We ran BEEF-vdW on rev-vdW-DF2 geometries on an ordered monolayer of the amine C6H7N (R-NH2 → RNH2*, R = phenyl) on pristine AlN(10$\bar{1}$0) (3.24 molecules per nm², 1 per cell) (remark: not checked against measurements; protons moved, so the layer isn't quite the equation's product) and found that its average reaction energy per adsorbate (uncoated surface and gas as reference, negative = favourable) is -2.73 eV.
When SiHCl2 adsorbed on Si-terminated tetragonal MoSi2(112) precovered with 8.1 Cl per nm² (1.24 nm² cell) is calculated with rev-vdW-DF2 (remark: this method missed its lab check on clean surfaces; the surface itself rearranges; the layer rearranges into a lower form than its reference; an adsorbed state may be short-lived; the layer has a lower arrangement that the search missed; may include a further rebuilding of the surface), the E$_{ads}$ − E$_{ads}$(clean surface), positive if weaker is 1.69 eV.
When an O atom (bonded to 1 Si at 1.60 Å and 1 Ti at 1.82 Å with an angle of 155°; bonded to the added Ti; 3.8 Å into the amorphous SiO2 from the electrode's outer plane) at Ti on Si's site (2.6 Å into the amorphous SiO2 from the electrode's outer plane) in a stack of amorphous SiO2 between Ru(0001) electrodes with 1.1 more O per nm² is calculated with LAK ΔSCF on r²SCAN geometries (remark: atoms' shifts narrowly missed their lab check; one small model of the interface; the shift's zero is unsure by a few tenths of an eV), the O 1s BE shift (reference: mean peak position in defect-free amorphous SiO$_{2}$, 3–5.5 Å from the metal) is -1.48 eV.
We ran optB88-vdW//rev-vdW-DF2 on COOH* on (CH$_{3}$)$_{3}$CN-precovered Mo(321), 3.0 (CH$_{3}$)$_{3}$CN nm⁻² (1.67 nm² cell) (remark: the same calculation in rev-vdW-DF2 missed its lab check on clean surfaces; the layer rearranges into a lower form than its reference; the search may have missed a lower arrangement of the layer) and found that its formation energy relative to H$_{2}$O(g), CH$_{4}$(g) and H$_{2}$(g) is 0.59 eV.
When a shorted capacitor of wurtzite Al0.67Sc0.33N (0001) on Pt(111) and under Hf-ended HfN(111) (8 cation planes thick, ordered alloy with zigzag chains of the rarer cation, fcc Pt and rock-salt HfN strained to fit the film, abrupt single-domain model) is calculated with RPBE on r²SCAN+rVV10 geometries (remark: not checked against measurements; a band edge may be pinned at the Fermi level), the ΔΦ$_{Bn}$ (mean of top and bottom interfaces, up minus down polarization) is -0.56 eV.
We ran ωB97M-V//ωB97X-D3(BJ) on gaseous Ge(OH)(iPr-amd) (name: (N,N'-diisopropylacetamidinato)(hydroxo)germanium) (remark: not checked against measurements) and found that its vertical IE is 7.85 eV and its adiabatic ionization energy is 7.34 eV.
We ran CCSD(T)//ωB97X-D3(BJ) on the protolytic elimination of H$_{2}$ from SiHCl$_{2}$F + HF to form SiCl$_{2}$F$_{2}$ in the gas phase (remark: the same calculation in ωB97M-V missed its lab check on activation energies) and found that its ΔH‡(298 K) relative to separated reactants on the singlet surface is 143.4 kJ mol⁻¹.
When the reaction Si-Si + NH3 → Si-NH2 + H-Si of one molecule with one Si-Si bond in Si-rich a-SiN:H with 13 at.% H (Si$_{52}$N$_{56}$H$_{16}$ model) (at one 2.36 Å bond picked as typical, with the attacked Si bonded to 1 H, 2 N and 1 Si, and the leaving Si to 3 N and 1 Si at angles of 104°, 107° and 116° to the bond) is calculated with PBE0-D3(BJ) on r²SCAN+rVV10 geometries (remark: not checked against measurements; the glass is a bond-switching model), the initial-state energy (molecule next to the bond) referenced to the free gas and the bare glass is 0.81 eV.
When a defect pair of germanium at the silicon position and beryllium at the silicon position in 4H-SiC (4H polytype, charge -2, on the Si site with 4 C at 1.89 to 1.90 Å, atom: Ge with 4 C at 1.91 to 1.98 Å, part of the defect) is calculated with r²SCAN ΔSCF (remark: such values missed their lab check), the Ge 2p core-level binding energy shift relative to substitutional Ge on the Si site in charge state 0 is -0.98 eV, the initial-state term of ΔE$_{B}$(Ge 2p) (reference: Ge on the Si site, defect charge 0) is -0.98 eV and the final-state relaxation contribution to the Ge 2p BE shift (reference: Ge on the Si sublattice at charge 0) is 0.00 eV.
We ran DD-r²SCAN on palladium at the zirconium position in monoclinic ZrO$_{2}$ (space group P2$_{1}$/c, No. 14) (net spin 1 μB at charge -3 and 0 μB at charge -4) (remark: it has rearranged away from the named sites; a lower electronic state was found; one vibration describes it poorly; the host also self-traps holes; such barriers missed their lab check, and real ones can be far lower) and found that its Marcus hole-capture barrier, q = -4 is 1.43 eV.
When an O atom (bonded to 2 In and 1 Ga; 3.10 Å from the defect) at an O vacancy holding two H (charge +2; as one H on metal and a hydroxyl; the missing O was bonded to 3 In and 1 Ga; nearest metals In at 2.0 Å, In at 2.2 Å, Ga at 2.4 Å, In at 2.8 Å and In at 3.8 Å) in amorphous In-Ga-O with In:Ga = 1:1 is calculated with r²SCAN (remark: such values missed their lab check; a learned potential made the glass), the ¹⁷O quadrupolar coupling constant C_Q is 4.67 MHz and the electric field gradient asymmetry parameter is 0.59.
When an extra La atom in amorphous WSi2 (relaxed from the largest voids, mean over sites) is calculated with r²SCAN (remark: a learned potential made the glass), the Bader charge of La at its equilibrium site is 1.32 e, the La Bader volume at the local minimum is 19.2 Å3, the La magnetic moment at the energy minimum is 0 μB and the distance from La to its nearest neighbor at rest is 2.84 Å.
When a regular Si atom (as a self-trapping site) near the interface of HfO2/nitrided SiO2 on Si(001) (2.3 Å into the amorphous SiO2 from interface 1, the upper (001) face of Si against SiO2, at a site bonded to 4 O) is calculated with HSE06 (remark: one site in one model), the total spin magnetization in charge state 0 is 0.00 μB.
When cubic NbC (space group Fm$\bar{3}$m, No. 225) (in tension along [100], other stresses relaxed) is calculated with r²SCAN (remark: past the first instability in r2SCAN), the volumetric strain at a tensile strain of 7.5% is 5.2 %, the volumetric strain at a tensile strain of 10% is 7.0 %, the volumetric strain at a tensile strain of 12.5% is 8.8 %, the volumetric strain at a tensile strain of 15% is 10.6 %, the volumetric strain at a tensile strain of 17.5% is 12.4 % and the volumetric strain at a tensile strain of 20% is 14.3 %.
We ran r²SCAN+rVV10 on the band of the Ru-C stretch of C bonded to O and Ru (one mode per cell) at the reacting site after the step CoCp(CO)2 → Co(C5H5)(CO)* + CO* on bare Ru(0001) (1.0 nm² cell) (remark: the product may have lower forms) and found that its d$_{avg}$ of the bonds involved in the stretching mode is 1.872 Å and its Cartesian spring constant between the bonded atoms along the internuclear axis is 11.7 eV/Å².
We ran RPBE-D3(0) on r²SCAN+rVV10 geometries on one Ne atom on free-standing graphene with a four-atom hole (one C and its three neighbours) (in its physisorption well) and found that its total magnetic moment is 0.01 μB.
When an O vacancy near the interface of HfO2 on Ge(001) (0.4 Å into the amorphous HfO2 from interface 1, the upper (001) face of Ge against HfO2, at a site bonded to 2 Ge + 1 Hf) is calculated with r²SCAN (remark: one site in one model; shallow levels aren't counted), the Fermi-level-independent charge state within the band gap of Ge is 0.00 e.
We ran r²SCAN molecular dynamics on the recoil ejection of Ir from the surface of Ir(100) without adsorbates (kick along the outward normal to the Ir atom, which has 8 Ir-Ir bonds to the surface and is outermost, 1.18 nm² cell at 0 K, one trajectory after a recoil of 9.032 eV) and found that its restoring force on Ir at 17.32 fs is 3.24 eV/Å, its restoring force on Ir at 37.23 fs is 2.20 eV/Å, its restoring force on Ir at 59.12 fs is 3.11 eV/Å, its restoring force on Ir at 79.94 fs is 2.91 eV/Å, its restoring force on Ir at 109.92 fs is 2.32 eV/Å and its restoring force on Ir at 145.58 fs is 1.57 eV/Å.
We ran LDA on Zn/O co-substituted zinc-blende AlN with cation-site Zn and anion-site O fractions of 4.17% and 4.17% respectively (stress-free, one quasi-random Al46Zn2N46O2 cell) (remark: not checked against measurements) and found that its unit-cell dimension a is 4.348 Å.
When the reaction Ni(iPr-amd)2* → Ni(CH3CH(CH3)NC(CH3)NC(CH3)CH3)(iPr-amd)* + H* on Al/Ni-terminated NiAl(110) precovered with 8.5 H per nm² (1.64 nm² cell, iPr-amd: N,N'-diisopropylacetamidinate) is calculated with rev-vdW-DF2 (remark: this method missed its lab check on clean surfaces' barriers; the barrier may be far too high, as the path may not begin at the reactant's lowest pose; the surface itself rearranges; any barrier to entering the layer is left out), the E$_{a}$,app (from the gas-phase reactant) is -0.77 eV.
We ran r²SCAN on HSE06 geometries on a defect pair of oxygen in an interstitial position and fluorine in an interstitial position in zincblende Si$_{0.5}$Ge$_{0.5}$ (an ordered alloy, charge 0, spin 1/2, about Cs symmetry, nucleus: Ge with 3 Si at 2.38 to 2.40 Å and 1 O at 2.61 Å, with the most spin) (remark: this charge is never the stable one; sensitive to the k-mesh; the isotropic part lacks core polarization) and found that its isotropic ⁷³Ge hyperfine constant is -57.8 MHz and its anisotropic ⁷³Ge hyperfine coupling constant b (A∥ = a + 2b) is -18.2 MHz.
When the recoil ejection of SiH3 from the surface of Si(110), with one H on each top Si atom, then modified (added H: 9.6 per nm²) (kick along the outward normal to the group SiH3 as a whole, which has 1 Si-Si bond to the surface and whose Si lies 2.44 Å below the highest atom, 1.25 nm² cell at 0 K, one trajectory after a recoil of 8.292 eV) is calculated with r²SCAN molecular dynamics, the net spin moment inside the atomic spheres of the SiH$_{3}$ at 118.01 fs is 0.28 μB and the net spin moment inside the atomic spheres of the SiH$_{3}$ at 131.8 fs is 0.30 μB.
We ran HSE06 on osmium at the silicon position in low quartz (SiO$_{2}$) (charge +2, spin 1, about C2 symmetry, nucleus: Si with 4 O at 1.58 to 1.74 Å, 3.25 Å from the atom with the most spin, mean of 2 alike) (remark: the ground state is unsure) and found that its Voronoi spin population of the atom is 0.006 electrons, its s-orbital spin population in the atom's PAW sphere is 0.001 electrons, its spin-up minus spin-down p occupation in the atom's PAW sphere is 0.002 electrons and its d-orbital spin population in the atom's PAW sphere is 0.002 electrons.
When an O atom (bonded to H and C; accepting an H bond from O, donating 2 H bonds to O) of intact adsorbed acetylacetone (enol) on hydroxylated monoclinic HfO$_{2}$($\bar{1}$11) slab carrying 2.3 terminal OH groups, 2.3 bridging OH groups and 2.3 H$_{2}$O molecules per square nanometer of surface (coverage 0.76 per nm²) is calculated with HSE06 ΔSCF on r²SCAN+rVV10 geometries (remark: its lab check passed, but had no case like this; at best metastable, as a reacted form is lower), the O 1s BE (vs. E$_{vac}$ of the adsorbate-free surface, one-point calibration to experiment) is 539.20 eV and the XPS chemical shift of O 1s from the substrate component is 4.47 eV.
When a vacancy of O next to a vacancy of O in ZrSiO4 (space group I41/amd) (charge +1, spin 1/2, about C2v symmetry, nucleus: Zr with 6 O at 2.11 to 2.23 Å, 2.95 Å from the atom with the most spin) is calculated with DD-PBE0 on HSE06 geometries (remark: not checked against measurements), the ⁹¹Zr quadrupole coupling constant C$_{Q}$ is -40.0 MHz.
We ran HSE06 on r²SCAN geometries on an O atom (bonded to 2 Ga and 1 Zn; 2.69 Å from the defect) at an O vacancy holding one H (charge +1; as H on metal; the missing O was bonded to 1 In and 2 Ga; nearest metals Ga at 1.6 Å, Ga at 2.8 Å, In at 2.8 Å, In at 2.9 Å and Zn at 3.2 Å) in amorphous InGaZnO_x (In/Ga/Zn molar ratio 1/2/1) (remark: such values missed their lab check; a learned potential made the glass) and found that its ¹⁷O quadrupolar coupling constant C_Q is 5.55 MHz.
When the reaction Cu(P(CH3)3)(Cp)* → Cu(Cp)* + P(CH3)3* on Al-terminated θ-CuAl2(001) precovered with 21.9 Cu per nm² (1.83 nm² cell) is calculated with harmonic transition-state theory on RPBE//rev-vdW-DF2 (remark: an adsorbate's ring lies on the surface, and has nearly left its metal; it may split as it lands; the layer has a lower arrangement that the search missed; the layer is metastable; may be too fast, as any rise to the separated fragments isn't counted), the log₁₀ of the forward rate constant k$_{f}$ (s⁻¹) at 200 °C is 9.8, the log₁₀ of the forward rate constant k$_{f}$ (s⁻¹) at 300 °C is 10.2 and the log₁₀ of the forward rate constant k$_{f}$ (s⁻¹) at 400 °C is 10.5.
We ran HSE06 on S on O's site next to interstitial H in beta-Ga2O3 (space group C2/m) (on the O site with 3 Ga neighbours at a mean 1.91 Å, net spin 1 μB at charge +2 and 0 μB at charge +1) (remark: one charge is never the lowest (negative U); the pair isn't bound at some charges; the host also self-traps holes; such energies were too low in their lab check) and found that its vertical optical transition energy for hole ionization at q = +2 is 1.95 eV.
When the reaction Nb-O + CH3OH → Nb-OCH3 + H-O of one molecule with one Nb-O bond in glassy Nb$_{2}$O$_{5}$ (at one 2.05 Å bond picked as typical, with the attacked Nb bonded to 7 O, and the leaving O to 2 Nb at an angle of 110° to the bond) is calculated with r²SCAN+rVV10 (remark: barely checked against measurements; a learned potential made the glass; other bonds change too; probably about 0.2 eV too low, to judge by coupled cluster on molecules; the search is unsure in glasses with a metal; includes the molecule's move from another atom, where it may react more easily; the attacked bond doesn't fully break), the barrier height from the molecule's lowest-energy configuration adjacent to the bond is 1.34 eV.
We ran LAK with a full core hole on r²SCAN geometries on an O atom (neighbours Ga at 1.86 Å (which has 4 O), Ga at 1.89 Å (4 O), Zn at 1.99 Å (4 O); 2.47 Å from the defect) at an O vacancy (charge +2; the missing O was bonded to 2 Ga and 1 Zn; nearest metals Zn at 2.1 Å, Ga at 2.4 Å, Ga at 2.6 Å, Ga at 2.9 Å and Ga at 3.2 Å) in amorphous Ga-Zn-O with Ga:Zn = 5:1 (1 eV broadening, energy scale calibrated to ZnO's measured peak) (remark: such values missed their lab check; a learned potential made the glass) and found that its O K-edge onset energy (σ = 0.25 Mb) is 532.66 eV, its center of mass of the O K-edge XAS spectrum between 528 and 548 eV is 538.39 eV, its energy position of peak 1 of 3 in the O K-edge X-ray absorption near-edge structure is 535.1 eV, its O K-edge photoabsorption peak location (no. 2 of 3) is 539.7 eV and its hν at O K-edge XAS peak 3 of 3 is 542.4 eV.
When (Be, Sn) co-doped layered hexagonal GaN with 25% Be and 25% Sn on the cation sites, layers held flat (stress-free, one quasi-random Ga24Be12Sn12N48 cell) is calculated with r²SCAN (remark: not checked against measurements), the total energy relative to the wurtzite structure is 352.3 meV per formula unit.
We ran HSE06 on interstitial H in amorphous Al-Sn-Zn oxide (Al:Sn:Zn = 1:2:4) (remark: a learned potential made the glass; probably too shallow; leaves out levels buried in the valence band) and found that its scatter (standard deviation) over sites of the occupied Kohn-Sham level of H, q = -1 is 0.31 eV.